Calculated properties

1. dissociation of adsorbed cyclo[CH(SiH3)CHCHCHCH] into adsorbed Cp and SiH3 on the Ni-terminated (100) surface of δ-Ni2Si (lattice parameters b < a < c): harmonic transition-state theory on RPBE//rev-vdW-DF2 (remark: it probably has a faster way to split) log10 of the forward rate constant in s⁻¹ (200 °C) 2.9, log10 of the forward rate constant in s⁻¹ (300 °C) 4.9, log10 of the forward rate constant in s⁻¹ (400 °C) 6.4, log10 of the backward rate constant in s⁻¹ (300 °C, per site at unit coverages) 1.4, log10 of the reaction probability per collision from the gas (300 °C) -0.9
2. Ti(NH3)F4* → Ti(NH2)F4* + H* on N/Ti-terminated TiN(100): harmonic transition-state theory on r2SCAN+rVV10//rev-vdW-DF2 (remark: the same calculation in rev-vdW-DF2 missed its lab check on barriers) log10 of the forward rate constant in s⁻¹ (200 °C) -2.7, log10 of the forward rate constant in s⁻¹ (300 °C) -0.2, log10 of the forward rate constant in s⁻¹ (400 °C) 1.5, log10 of the backward rate constant in s⁻¹ (300 °C, per site at unit coverages) 1.9
3. the reaction Ru(cyclo[CCHCHCHCHCH])(chd)* → Ru(chd)* + cyclo[CCHCHCHCHCH]* on Ru(0001) precovered with 7.5 CO per nm², 1.59 nm² cell, chd: 1,3-cyclohexadiene: harmonic transition-state theory on optB88-vdW//rev-vdW-DF2 (remark: the same calculation in rev-vdW-DF2 missed its lab check on clean surfaces' barriers) log10 of the forward rate constant in s⁻¹ (200 °C) 6.0, log10 of the forward rate constant in s⁻¹ (300 °C) 7.2, log10 of the forward rate constant in s⁻¹ (400 °C) 8.0, log10 of the backward rate constant in s⁻¹ (300 °C, per site at unit coverages) 8.4
4. hydrogen transfer from adsorbed CH3C(CH)CH to the Si-terminated (10-11) surface of hexagonal MoSi2 to form adsorbed CH2C(CH)CH: harmonic transition-state theory on rev-vdW-DF2 (remark: this method missed its lab check on barriers) log10 of the forward rate constant in s⁻¹ (200 °C) 2.7, log10 of the forward rate constant in s⁻¹ (300 °C) 4.4, log10 of the forward rate constant in s⁻¹ (400 °C) 5.7, log10 of the backward rate constant in s⁻¹ (300 °C, per site at unit coverages) 6.1
5. Langmuir–Hinshelwood step cyclo[CCH2CH2CHCHCHCH2CH](a) + O(a) → cyclo[CCCH2CH2CHCHCHCH2](a) + OH(a) over Rh(211): harmonic transition-state theory on r2SCAN+rVV10//rev-vdW-DF2 (remark: the same calculation in rev-vdW-DF2 missed its lab check on barriers; the slab's lower magnetic state isn't used) log10 of the forward rate constant in s⁻¹ (200 °C, per site at unit coverages) 4.6, log10 of the forward rate constant in s⁻¹ (300 °C, per site at unit coverages) 6.1, log10 of the forward rate constant in s⁻¹ (400 °C, per site at unit coverages) 7.1, log10 of the backward rate constant in s⁻¹ (300 °C, per site at unit coverages) -2.0
6. Al(C2H5)F* → Al(C2H5)* + F* on Al/Ir-terminated IrAl(110): harmonic transition-state theory on RPBE//rev-vdW-DF2 log10 of the forward rate constant in s⁻¹ (200 °C) 4.9, log10 of the forward rate constant in s⁻¹ (300 °C) 6.4, log10 of the forward rate constant in s⁻¹ (400 °C) 7.4, log10 of the backward rate constant in s⁻¹ (300 °C, per site at unit coverages) 11.6
7. reaction Co(tmeda)Cl* → Co(tmeda)* + Cl* on Al/Co-terminated CoAl(110), tmeda: tetramethylethylenediamine: harmonic transition-state theory on RPBE//rev-vdW-DF2 (remark: may include the slab's own magnetism; the program warned about an electronic state) log10 of the forward rate constant in s⁻¹ (200 °C) 12.8, log10 of the forward rate constant in s⁻¹ (300 °C) 12.8, log10 of the forward rate constant in s⁻¹ (400 °C) 12.8, log10 of the backward rate constant in s⁻¹ (300 °C, per site at unit coverages) 5.6
8. cyclo[C(CH3)(NCH3)N(CH3)Si]* → SiC(CH3)(NCH3)2* on Ir(111): harmonic transition-state theory on RPBE//rev-vdW-DF2 (remark: only an estimate, as no saddle converged; further bonds break past the saddle) log10 of the forward rate constant in s⁻¹ (200 °C) -12.5, log10 of the forward rate constant in s⁻¹ (300 °C) -8.0, log10 of the forward rate constant in s⁻¹ (400 °C) -4.8
9. the reaction MoCl4* → MoCl3* + Cl* on Mo(111): harmonic transition-state theory on r2SCAN+rVV10//rev-vdW-DF2 (remark: the same calculation in rev-vdW-DF2 missed its lab check on barriers; it probably has a faster way to split; the saddle is mainly another motion than the bond's breaking; further bonds break past the saddle) log10 of the forward rate constant in s⁻¹ (200 °C) 11.6, log10 of the forward rate constant in s⁻¹ (300 °C) 11.7, log10 of the forward rate constant in s⁻¹ (400 °C) 11.8, log10 of the backward rate constant in s⁻¹ (300 °C, per site at unit coverages) -8.6, log10 of the reaction probability per collision from the gas (300 °C) 0.0
10. the reaction CH3Br* → CH3* + Br* on Si-terminated NbSi2(10-12): harmonic transition-state theory on optB88-vdW//rev-vdW-DF2 (remark: the same calculation in rev-vdW-DF2 missed its lab check on barriers) log10 of the forward rate constant in s⁻¹ (200 °C) 7.2, log10 of the forward rate constant in s⁻¹ (300 °C) 8.3, log10 of the forward rate constant in s⁻¹ (400 °C) 9.1, log10 of the backward rate constant in s⁻¹ (300 °C, per site at unit coverages) -7.3, log10 of the reaction probability per collision from the gas (300 °C) -2.7
11. SiClI3* → SiI3* + Cl* on Co/Si-terminated CoSi(100): harmonic transition-state theory on optB88-vdW//rev-vdW-DF2 (remark: the same calculation in rev-vdW-DF2 missed its lab check on barriers; an adsorbate has partly split) log10 of the forward rate constant in s⁻¹ (200 °C) 1.2, log10 of the forward rate constant in s⁻¹ (300 °C) 3.2, log10 of the forward rate constant in s⁻¹ (400 °C) 4.6
12. SiI* dissociation to I* and Si* on the Si-terminated (112) surface of tetragonal WSi2: harmonic transition-state theory on RPBE//rev-vdW-DF2 log10 of the forward rate constant in s⁻¹ (200 °C) 11.3, log10 of the forward rate constant in s⁻¹ (300 °C) 11.5, log10 of the forward rate constant in s⁻¹ (400 °C) 11.6, log10 of the backward rate constant in s⁻¹ (300 °C, per site at unit coverages) 6.2
13. the reaction CHC* → C2* + H* on Si-terminated ZrSi2(021) (axes c < a < b): harmonic transition-state theory on r2SCAN+rVV10//rev-vdW-DF2 (remark: the same calculation in rev-vdW-DF2 missed its lab check on barriers) log10 of the forward rate constant in s⁻¹ (200 °C) 1.0, log10 of the forward rate constant in s⁻¹ (300 °C) 3.1, log10 of the forward rate constant in s⁻¹ (400 °C) 4.7, log10 of the backward rate constant in s⁻¹ (300 °C, per site at unit coverages) 0.5
14. surface reaction CCHCHCHC_ads → CHCHC_ads + CHC_ads on NiSi2(111), Si termination: harmonic transition-state theory on r2SCAN+rVV10//rev-vdW-DF2 (remark: the same calculation in rev-vdW-DF2 missed its lab check on barriers; the surface itself rearranges) log10 of the forward rate constant in s⁻¹ (200 °C) 0.9, log10 of the forward rate constant in s⁻¹ (300 °C) 2.9, log10 of the forward rate constant in s⁻¹ (400 °C) 4.4
15. CH3CH2CH3* → CH3CH2CH2* + H* on Al/Ni-terminated NiAl(110): harmonic transition-state theory on optB88-vdW//rev-vdW-DF2 (remark: the same calculation in rev-vdW-DF2 missed its lab check on barriers) log10 of the forward rate constant in s⁻¹ (200 °C) -2.2, log10 of the forward rate constant in s⁻¹ (300 °C) 0.2, log10 of the forward rate constant in s⁻¹ (400 °C) 2.0, log10 of the backward rate constant in s⁻¹ (300 °C, per site at unit coverages) 7.1, log10 of the reaction probability per collision from the gas (300 °C) -11.9
16. surface reaction cyclo[CH2CH2CH2CH2CH2CH2CHCH](ads) → cyclo[CH2CH2CH2CHCH2CH2CHCH](ads) + H(ads) on IrSi(011) (Si termination, b < a < c setting): harmonic transition-state theory on r2SCAN+rVV10//rev-vdW-DF2 (remark: the same calculation in rev-vdW-DF2 missed its lab check on barriers) log10 of the forward rate constant in s⁻¹ (200 °C) -4.5, log10 of the forward rate constant in s⁻¹ (300 °C) -1.5, log10 of the forward rate constant in s⁻¹ (400 °C) 0.6, log10 of the backward rate constant in s⁻¹ (300 °C, per site at unit coverages) -6.1, log10 of the reaction probability per collision from the gas (300 °C) -5.3
17. dissociation of adsorbed SiH3N(CH3)2 into adsorbed SiH2N(CH3)2 and H on Ni/Si-terminated NiSi(111) at a preadsorbed Si coverage of 2.6 nm⁻², 1.16 nm² cell: harmonic transition-state theory on optB88-vdW//rev-vdW-DF2 (remark: the same calculation in rev-vdW-DF2 missed its lab check on clean surfaces' barriers; the saddle is mainly another motion than the bond's breaking; may be too fast, as any rise to the separated fragments isn't counted) log10 of the forward rate constant in s⁻¹ (200 °C) 7.5, log10 of the forward rate constant in s⁻¹ (300 °C) 8.4, log10 of the forward rate constant in s⁻¹ (400 °C) 9.0, log10 of the reaction probability per collision from the gas (300 °C) -2.0
18. the reaction CHC* → C2* + H* on Al-terminated RuAl(100): harmonic transition-state theory on r2SCAN+rVV10//rev-vdW-DF2 (remark: the same calculation in rev-vdW-DF2 missed its lab check on barriers) log10 of the forward rate constant in s⁻¹ (200 °C) 6.6, log10 of the forward rate constant in s⁻¹ (300 °C) 7.7, log10 of the forward rate constant in s⁻¹ (400 °C) 8.5, log10 of the backward rate constant in s⁻¹ (300 °C, per site at unit coverages) 8.9
19. *CH3C(CH3)O + *O → *CH3C(CH2)O + *OH on Cu(111): harmonic transition-state theory on r2SCAN+rVV10//rev-vdW-DF2 (remark: the same calculation in rev-vdW-DF2 missed its lab check on barriers; a lower minimum lies just before the saddle) log10 of the forward rate constant in s⁻¹ (200 °C, per site at unit coverages) 12.5, log10 of the forward rate constant in s⁻¹ (300 °C, per site at unit coverages) 12.3, log10 of the forward rate constant in s⁻¹ (400 °C, per site at unit coverages) 12.2
20. CH3CCH2(ads) → CH3CCH(ads) + H(ads) on Al-terminated γ-TiAl(110): harmonic transition-state theory on rev-vdW-DF2 (remark: this method missed its lab check on barriers) log10 of the forward rate constant in s⁻¹ (200 °C) 11.4, log10 of the forward rate constant in s⁻¹ (300 °C) 11.7, log10 of the forward rate constant in s⁻¹ (400 °C) 12.0, log10 of the backward rate constant in s⁻¹ (300 °C, per site at unit coverages) 4.2
21. the reaction chain-C6* → CCCC* + C2* on Si-terminated Mo3Si(110), chain-C6: a chain of bare carbon atoms: harmonic transition-state theory on r2SCAN+rVV10//rev-vdW-DF2 (remark: the same calculation in rev-vdW-DF2 missed its lab check on barriers) log10 of the forward rate constant in s⁻¹ (200 °C) 1.4, log10 of the forward rate constant in s⁻¹ (300 °C) 3.5, log10 of the forward rate constant in s⁻¹ (400 °C) 5.1, log10 of the backward rate constant in s⁻¹ (300 °C, per site at unit coverages) 2.9
22. C2H6* → C2H5* + H* step on the Si-terminated PtSi(011) slab (axes b < a < c): harmonic transition-state theory on optB88-vdW//rev-vdW-DF2 (remark: the same calculation in rev-vdW-DF2 missed its lab check on barriers) log10 of the forward rate constant in s⁻¹ (200 °C) -1.2, log10 of the forward rate constant in s⁻¹ (300 °C) 0.9, log10 of the forward rate constant in s⁻¹ (400 °C) 2.4, log10 of the backward rate constant in s⁻¹ (300 °C, per site at unit coverages) -6.7, log10 of the reaction probability per collision from the gas (300 °C) -10.5
23. CH2CH* → C2H2* + H* on the Al-terminated θ-CuAl2(001) surface: harmonic transition-state theory on rev-vdW-DF2 (remark: this method missed its lab check on barriers) log10 of the forward rate constant in s⁻¹ (200 °C) 1.7, log10 of the forward rate constant in s⁻¹ (300 °C) 3.7, log10 of the forward rate constant in s⁻¹ (400 °C) 5.2, log10 of the backward rate constant in s⁻¹ (300 °C, per site at unit coverages) 9.5
24. Co(CH2CCH2)(CO)* fragmentation step giving Co(CH2CCH2)* + CO* on an Co(0001) slab: harmonic transition-state theory on optB88-vdW//rev-vdW-DF2 (remark: the same calculation in rev-vdW-DF2 missed its lab check on barriers) log10 of the forward rate constant in s⁻¹ (200 °C) 8.6, log10 of the forward rate constant in s⁻¹ (300 °C) 9.4, log10 of the forward rate constant in s⁻¹ (400 °C) 10.0, log10 of the backward rate constant in s⁻¹ (300 °C, per site at unit coverages) 11.3
25. reaction (Cp)* → cyclo[CCHCHCHCH]* + H* on N-terminated ε-TaN(10-11): harmonic transition-state theory on r2SCAN+rVV10//rev-vdW-DF2 (remark: the same calculation in rev-vdW-DF2 missed its lab check on barriers) log10 of the forward rate constant in s⁻¹ (200 °C) 5.5, log10 of the forward rate constant in s⁻¹ (300 °C) 6.9, log10 of the forward rate constant in s⁻¹ (400 °C) 7.9, log10 of the backward rate constant in s⁻¹ (300 °C, per site at unit coverages) -0.1
26. reaction Al(N(CH3)2)(C2H5)* → Al(N(CH3)2)* + C2H5* on Al/Sc-terminated Al3Sc(111): harmonic transition-state theory on RPBE//rev-vdW-DF2 log10 of the forward rate constant in s⁻¹ (200 °C) 0.4, log10 of the forward rate constant in s⁻¹ (300 °C) 2.6, log10 of the forward rate constant in s⁻¹ (400 °C) 4.2, log10 of the backward rate constant in s⁻¹ (300 °C, per site at unit coverages) 5.3
27. SiH2I2* → SiH2I* + I* on Si-terminated TiSi(210) (b < c < a): harmonic transition-state theory on r2SCAN+rVV10//rev-vdW-DF2 (remark: the same calculation in rev-vdW-DF2 missed its lab check on barriers; it probably has a faster way to split; no saddle, as the path falls straight to the products) log10 of the forward rate constant in s⁻¹ (200 °C) 11.3, log10 of the forward rate constant in s⁻¹ (300 °C) 11.6, log10 of the forward rate constant in s⁻¹ (400 °C) 11.8, log10 of the backward rate constant in s⁻¹ (300 °C, per site at unit coverages) 8.6, log10 of the reaction probability per collision from the gas (300 °C) 0.0
28. elementary step Mo(NH2)(OH)* + H* → Mo(NH2)* + H2O* on β-Mo2N(001) with mixed Mo/N termination: harmonic transition-state theory on r2SCAN+rVV10//rev-vdW-DF2 (remark: the same calculation in rev-vdW-DF2 missed its lab check on barriers; the program warned about an electronic state; a much lower path may exist) log10 of the forward rate constant in s⁻¹ (200 °C, per site at unit coverages) -11.4, log10 of the forward rate constant in s⁻¹ (300 °C, per site at unit coverages) -7.1, log10 of the forward rate constant in s⁻¹ (400 °C, per site at unit coverages) -4.0
29. reaction H2* → 2 H* on Si-terminated CoSi2(111) precovered with 8.1 Cl per nm², 1.12 nm² cell: harmonic transition-state theory on optB88-vdW//rev-vdW-DF2 (remark: the same calculation in rev-vdW-DF2 missed its lab check on clean surfaces' barriers; the surface itself rearranges; DFT didn't follow the whole path) log10 of the forward rate constant in s⁻¹ (200 °C) -0.8, log10 of the forward rate constant in s⁻¹ (300 °C) 1.2, log10 of the forward rate constant in s⁻¹ (400 °C) 2.5, log10 of the backward rate constant in s⁻¹ (300 °C, per site at unit coverages) 2.9, log10 of the reaction probability per collision from the gas (300 °C, if the layer doesn't block it) -10.4
30. elementary step CH3CHO* → CH3CO* + H* on the Ru/Si-terminated (110) surface of RuSi in the CsCl structure type: harmonic transition-state theory on optB88-vdW//rev-vdW-DF2 (remark: the same calculation in rev-vdW-DF2 missed its lab check on barriers) log10 of the forward rate constant in s⁻¹ (200 °C) 8.8, log10 of the forward rate constant in s⁻¹ (300 °C) 9.6, log10 of the forward rate constant in s⁻¹ (400 °C) 10.2, log10 of the backward rate constant in s⁻¹ (300 °C, per site at unit coverages) 7.4, log10 of the reaction probability per collision from the gas (300 °C) -1.4